PBEsol on r2SCAN geometries gives interstitially incorporated Mo in amorphous MgAl2O4 (EF = E_CBM − Eg/2) (remark: not checked against measurements; a learned potential made the glass; a higher charge may be more stable) a most stable charge state of 3 e.